Calculated properties

With TASK, we obtain for an O vacancy near the interface of amorphous La2O3 on amorphous SiO2 (4.0 Å into the amorphous La2O3 from interface 2, at a site bonded to 4 La) (remark: one site in one model; shallow levels aren't counted; the defect moves or rebonds away from this site; a lower structure may be missing) a stable charge with the Fermi level at the VBM of amorphous La2O3 of 2 e and a stable charge with the Fermi level at the CBM of amorphous La2O3 of -2 e.
With HSE06 hybrid DFT, we obtain for H interstitial near the amorphous La2O3/amorphous HfO2 interface (inside the amorphous La2O3 film, 5.3 Å off interface 2, +1 state bonded to 1 lanthanum and 1 oxygen, -1 state bonded to 3 lanthanum) (remark: one site in one model; shallow levels aren't counted; includes a wider rearrangement of the stack) a stable charge with the Fermi level at the VBM of amorphous La2O3 of 1 e and a stable charge with the Fermi level at the CBM of amorphous La2O3 of -1 e.